Computed values

1. Sc4ZrTi3Co8 (space group Pm-3m): DFT (PBEsol) density 6.615 g/cm3, avg. NN distance rNN 2.597 Å, a 6.059 Å, mean Ti–neighbor distance (8 nearest neighbors) 2.606 Å, mean Zr–neighbor distance (8 nearest neighbors) 2.677 Å
2. Nb4 Ni1 Pt3 (space group Fmm2, orthorhombic): r2SCAN meta-GGA density 13.37 g/cm3, avg. NN distance rNN 2.757 Å, a 5.523 Å, cell parameter along the b axis 9.163 Å, unit cell dimension c 9.969 Å, mean Pt–neighbor distance (12 nearest neighbors) 2.814 Å
3. Ba1 Mg2 N1 O8 P1 (space group P3, trigonal): HSE06 hybrid DFT density 3.196 g/cm3, avg. NN distance rNN 1.611 Å, a 5.145 Å, unit cell dimension c 8.135 Å, mean P–neighbor distance (4 nearest neighbors) 1.526 Å, mean N–neighbor distance (4 nearest neighbors) 1.366 Å
4. Sr4TaNb3O14 (space group Amm2): r2SCAN meta-GGA density 5.565 g/cm3, avg. NN distance rNN 2.042 Å, a 5.712 Å, cell parameter along the b axis 3.970 Å, unit cell dimension c 27.21 Å, mean Ta–neighbor distance (6 nearest neighbors) 1.990 Å
5. Ba2 S1 Se3 Zn2 (space group Pm, monoclinic): DFT (PBEsol) density 4.232 g/cm3, avg. NN distance rNN 2.603 Å, a 7.073 Å, cell parameter along the b axis 5.248 Å, unit cell dimension c 7.136 Å, conventional-cell β 92.61 deg
6. Co1 Cu16 Ru1 (space group C2/m, monoclinic): DFT (PBEsol) density 9.496 g/cm3, avg. NN distance rNN 2.507 Å, a 8.377 Å, cell parameter along the b axis 7.574 Å, unit cell dimension c 7.178 Å, conventional-cell β 115.3 deg
7. Ti4Ta3MoC6 (space group P1): r2SCAN meta-GGA density 8.992 g/cm3, avg. NN distance rNN 2.116 Å, a 5.374 Å, cell parameter along the b axis 6.162 Å, unit cell dimension c 6.162 Å, mean Ta–neighbor distance (5 nearest neighbors) 2.191 Å
8. As1 Bi2 La8 Sb3 Te2 (space group P-1, triclinic): r2SCAN meta-GGA density 6.659 g/cm3, avg. NN distance rNN 3.214 Å, a 9.216 Å, cell parameter along the b axis 9.220 Å, unit cell dimension c 9.224 Å, mean As–neighbor distance (6 nearest neighbors) 3.146 Å
9. BaCa2Zn11 (space group Immm): DFT (PBEsol) density 6.040 g/cm3, avg. NN distance rNN 2.686 Å, a 4.428 Å, cell parameter along the b axis 8.772 Å, unit cell dimension c 13.26 Å, mean Ca–neighbor distance (17 nearest neighbors) 3.195 Å
10. MnAu6Cd2 (space group C2/m): DFT (PBEsol) (remark: not the ground state) density 15.72 g/cm3, avg. NN distance rNN 2.826 Å, a 9.375 Å, cell parameter along the b axis 4.026 Å, unit cell dimension c 8.759 Å, conventional-cell β 111.0 deg
11. Hf8Ti4Os3Ru (space group I4/mmm): r2SCAN meta-GGA density 12.94 g/cm3, avg. NN distance rNN 2.839 Å, a 6.445 Å, unit cell dimension c 14.16 Å, mean Ru–neighbor distance (8 nearest neighbors) 2.792 Å, mean Os–neighbor distance (8 nearest neighbors) 2.793 Å
12. Y4BSe2S (space group Cmmm): r2SCAN meta-GGA density 5.137 g/cm3, avg. NN distance rNN 2.728 Å, a 8.045 Å, cell parameter along the b axis 11.30 Å, unit cell dimension c 3.956 Å, mean Se–neighbor distance (6 nearest neighbors) 2.830 Å